ScGa2AlN4 (P-42m, #111), biaxially strained by -2.4% in the (100) plane | PET-OMat-S (machine-learned potential) | volume: 11.9 Å³/atom